DFT results

formula & space group & functional & remark & formation energy [eV/atom] \\
\hline
Ag3Zn3Al & P63/m & r2SCAN+SOC & doubtful: it includes the strain energy of another functional's geometry & -0.04 \\
Nb$_{2}$MnSi$_{2}$ & #127 & r2SCAN & not the ground state & -0.62 \\
BaSr$_{3}$V$_{2}$O$_{8}$ & #38 & vdW-DF & doubtful: it includes the strain energy of another functional's geometry & -3.05 \\
Rb$_{2}$CuAuCl$_{2}$Br$_{4}$ & #139 & r2SCAN+SOC & doubtful: it includes the strain energy of another functional's geometry & -1.21 \\
CaZnIn$_{4}$ & #63 & MACE-MPA-0 (machine-learned potential) & - & -0.20 \\
BaAg2GaGe & P4/nmm & r2SCAN & - & -0.31 \\
Ca$_{2}$Ru$_{4}$B$_{2}$Sn$_{3}$Si & #107 & BEEF-vdW & doubtful: it includes the strain energy of another functional's geometry & -0.33 \\
Sc$_{4}$CSeS$_{2}$ & #65 & PET-MAD-S 1.6 (machine-learned potential) & - & -1.83 \\
GaGeO$_{3}$ & #162 & PBEsol & - & -1.74 \\
Ti6Ru4CuRh & I4/mmm & r2SCAN & - & -0.71 \\
Au$_{4}$Pd$_{3}$ & #71 & HSE06 & - & -0.14 \\
Rb$_{2}$BaCd$_{2}$Se$_{4}$ & #12 & AM05 & doubtful: it includes the strain energy of another functional's geometry & -1.24 \\
Zr$_{10}$Ga$_{3}$Bi$_{3}$ & #189 & PET-OMat-S (machine-learned potential) & - & -0.43 \\
Sr$_{8}$Ag & #139 & optB88-vdW & doubtful: it includes the strain energy of another functional's geometry & 0.00 \\
Ni$_{3}$Au$_{2}$CuSn$_{6}$ & #164 & PBEsol & - & -0.25 \\
MoNi2 & P6/mmm & HSE06 & doubtful: it includes the strain energy of another functional's geometry & 0.13 \\
Co$_{5}$Al & #189 & TM & doubtful: it includes the strain energy of another functional's geometry & -0.11 \\
PdSiS$_{3}$ & #12 & r2SCAN & doubtful: it includes the strain energy of another functional's geometry & -0.64 \\
Zr$_{2}$TaMoC$_{4}$ & #160 & HSE06 & doubtful: it includes the strain energy of another functional's geometry & -0.66 \\
VMo3Ge8 & Immm & MS2 & doubtful: it includes the strain energy of another functional's geometry & -0.26 \\
V$_{5}$InB$_{2}$ & #71 & AM05 & doubtful: it includes the strain energy of another functional's geometry & -0.18 \\
Al$_{3}$GaS$_{4}$F$_{4}$ & #156 & SCAN & doubtful: it includes the strain energy of another functional's geometry & -2.08 \\
ordered WS$_{1.5}$Te$_{0.5}$ & #10 & LDA & doubtful: it includes the strain energy of another functional's geometry & -0.79 \\
Be4Si3GeP2Sb2As4 & P1 & MACE-MPA-0 (machine-learned potential) & - & -0.14 \\